DFT results

Formula; Space group; Theory; Result
BaPdAgGa; R3m; TPSS; formation enthalpy -0.4 eV per atom
RbK2OCl; P4/mbm; HSE; calculated bandgap energy 2.1 eV